DFT results

[HSE06+D3(BJ)] SO₃ [P2₁/c], point defect Br_{O} (site 1 of 3), 1 in 24 (remark: doubtful): computed width of the largest electronic gap close to E_F = 2.341 eV
[r²SCAN+D3(BJ)] Ga₅As₄Sb [I-4m2] (remark: doubtful: it includes the strain energy of another functional's geometry): formation enthalpy = -0.37 eV per atom
[DFT-PBEsol] Ba₂N₂F [C2/c]: formation enthalpy = -1.58 eV per atom
[DFT-r2SCAN] Cd₄ZnS₄Te [I-4m2]: directional harmonic mean hole mass ⟨1/m_h*⟩⁻¹ = 0.553 mₑ
[optB88-vdW] NbPd, slab cut parallel to the (100) plane, about 9 Å thick (on the ordered crystal's own axes): WF = 4.63 eV
[r²SCAN+rVV10] Zr2Ge [P-62m]: density of electronic states g(E) within roughly 0.4 eV on either side of the Fermi level = 0.630 states/eV per atom
[r²SCAN+D3(BJ)] TaMoS₄ [R3m], point defect Hᵢ⁰, 24-atom cell, from the pure elements: E_form = -0.51 eV
[SOGGA] VRuMo₂O₁₀ [P4], point defect Va_{O}⁰ (next to 2 Ru), 28-atom cell: density of electronic states g(E) within roughly 0.4 eV on either side of the Fermi level = 0.333 states/eV per atom, spin polarization P close to the Fermi level = 35.97 %, cell spin magnetic moment = 2.765 μ_B, maximum local spin moment = 0.643 μ_B
[DFT-PBEsol] CdHg₂Zn₃S₆ [P3m1], point defect Bi_{Zn} (site 1 of 3), 1 in 12: energy of substitution = 2.48 eV
[DFT-PBEsol] LiBa2CuP2 [P-6m2], (11-20) surface, 8.6 Å film: CBM depth below vacuum = 2.11 eV
[EV93] AgCo₃IrAl₃ [P4mm]: computed energy gap = 0.00 eV
[DFT-HSE06] Ca6InO8 [Fm-3m], neutral H interstitial, 30-atom cell, from the pure elements (remark: doubtful: it includes the strain energy of another functional's geometry): E_form = -3.17 eV
[PBEsol+DMFT] Fe3Ir, (100) film, about 8 Å thick ({0001} on the underlying hexagonal axes), with Mn for the outermost Fe: largest lasting magnetic moment of any d shell in the paramagnetic regime = 2.415 μ_B, largest instantaneous d-electron local moment = 3.007 μ_B
[DFT-HSE06] Ga3Al2PAs4 [Cm], (010) surface, 8.0 Å film: surface energy per unit area = 0.76 J/m2
[DFT-PBEsol] Mn3CoFe6Ni6 [I4mm]: density of electronic states g(E) within roughly 0.4 eV on either side of the Fermi level = 1.248 states/eV per atom, spin polarization P close to the Fermi level = 8.41 %, maximum local spin moment = 2.929 μ_B
[DFT-PBEsol] Fe2Co3Pd3 [P-1]: lattice parameter along the a axis = 2.674 Å, b = 4.378 Å, unit-cell parameter c = 8.628 Å, mass density = 10.16 g cm⁻³, nearest-neighbor distance averaged over all atoms = 2.478 Å, Pd–neighbour distance averaged over the 12 closest atoms = 2.643 Å